With HSE06, we obtain for Te3SeO8 [P-1] a calculated minimum vertical gap between the valence and conduction bands of 4.01 eV and a calculated Eg^SOC of 3.90 eV.
With HSE06, we obtain for Ba4GeAs4 [P-43n] a calculated minimum vertical gap between the valence and conduction bands of 1.47 eV.
With HSE06, we obtain for Hf2N2S [Immm] a calculated minimum vertical gap between the valence and conduction bands of 3.20 eV.
Calculations on alpha-W2ErKO8 with HSE06 (remark: 4f levels left out) yield a calculated minimum vertical gap between the valence and conduction bands of 5.08 eV.